DFT results

1. Pt5Ge (space group C2/m, No. 12), neutral vacancy on the Pt sublattice (VPt) (next to 3 Ge and 10 Pt), Pt-rich case, periodic cell with 36 atoms: PBEsol defect formation enthalpy ΔH_f 0.69 eV
2. CoNi2Sb (space group P4/mmm, No. 123), neutral vacancy on the Co sublattice (VCo), 32-atom supercell, elemental reference states: r2SCAN+rVV10 defect formation enthalpy ΔH_f 0.15 eV
3. ordered Sn0.375Si0.125Ge0.5 (space group Amm2, No. 38), neutral vacancy on the Ge sublattice (VGe) (site 3 of 3), 32-atom supercell, elemental reference states: vdW-DF3-opt1 (remark: doubtful: it includes the strain energy of another functional's geometry) defect formation enthalpy ΔH_f 1.32 eV
4. Cu3PS4 (space group P-43m, No. 215), neutral S self-interstitial (S_i), 32-atom supercell, elemental reference states: PET-OMat-S (machine-learned potential) defect formation enthalpy ΔH_f 1.91 eV
5. Co2NiCuAl4 (space group P4/mmm, No. 123), neutral vacancy on the Al sublattice (VAl), 32-atom supercell, elemental reference states: r2SCAN (remark: doubtful: it includes the strain energy of another functional's geometry) defect formation enthalpy ΔH_f 2.67 eV
6. K2NaBi (space group P63/mmc, No. 194), neutral vacancy on the Bi sublattice (VBi), 32-atom supercell, elemental reference states: PBEsol defect formation enthalpy ΔH_f 2.53 eV
7. La2Pt4AlGe3 (space group P-4m2), neutral Pt-on-Ge antisite (4-fold site), 30-atom cell, from the pure elements: r2SCAN+SOC (remark: doubtful: it includes the strain energy of another functional's geometry) defect formation enthalpy ΔH_f 0.90 eV
8. Ti8Ta2C5 (space group P-1, No. 2), neutral vacancy on the Ta sublattice (VTa), 30-atom supercell, elemental reference states: vdW-DF2 (remark: doubtful: it includes the strain energy of another functional's geometry) defect formation enthalpy ΔH_f 2.79 eV
9. UAsS (space group P4/nmm), neutral H interstitial, 24-atom cell, from the pure elements: SevenNet-0 (machine-learned potential) defect formation enthalpy ΔH_f 0.23 eV
10. URuB4 (space group Cmmm), neutral B vacancy (site 2 of 3), 24-atom cell, from the pure elements: MACE-MPA-0 (machine-learned potential) defect formation enthalpy ΔH_f 2.08 eV
11. Mg3Cd2Zn3S8 (space group Pm, No. 6), neutral vacancy on the Mg sublattice (VMg) (site 1 of 3), 32-atom supercell, elemental reference states: PBEsol defect formation enthalpy ΔH_f 5.73 eV
12. SnSi2As4 (space group P-42m, No. 111), neutral As-on-Sn antisite (AsSn), 28-atom supercell, elemental reference states: PBEsol defect formation enthalpy ΔH_f 0.49 eV
13. Cd3Zn2S4Te (space group Imm2, No. 44), neutral vacancy on the Cd sublattice (VCd) (site 3 of 3), 30-atom supercell, elemental reference states: LDA (remark: doubtful: it includes the strain energy of another functional's geometry) defect formation enthalpy ΔH_f 3.88 eV
14. Ti3Al (space group I4/mmm, No. 139), neutral B interstitial defect (B_i), Ti-rich case, periodic cell with 36 atoms: r2SCAN+rVV10 defect formation enthalpy ΔH_f -0.16 eV
15. GaAlAsSb (space group P3m1, No. 156), neutral vacancy on the Al sublattice (VAl) (next to 3 As and 1 Sb), 36-atom supercell, elemental reference states: SOGGA defect formation enthalpy ΔH_f 2.56 eV
16. ZrWMo2S8 (space group P-6m2), neutral S vacancy (site 4 of 4), 36-atom cell, from the pure elements: r2SCAN+rVV10 defect formation enthalpy ΔH_f 2.69 eV